DFT results

GGA-PBEsol gives P21/c HfO2 with 12.5% of the cations replaced by Te (zero pressure, one Hf28Te4O64 SQS) (remark: not checked against measurements) an E − E_Pca2_1 of -59.4 meV per formula unit.
ωB97M-V/C-PCM//B3LYP-D4 with no outer waters and a literature proton hydration energy gives the aqueous-phase deprotonation [Ga(NH3)3(H2O)3]³⁺ → [Ga(NH3)3(OH)(H2O)2]²⁺ + H⁺ (remark: the same calculation in ωB97M-V/SMD missed its lab check) a negative base-10 logarithm of the acid dissociation constant at 25 °C of -7.1.